Simulation summary

compound, space group, theory, calculated least direct gap [eV], calculated band gap with spin-orbit coupling [eV]
AgZn2InTe4, I-42m, HSE, 1.52, 1.24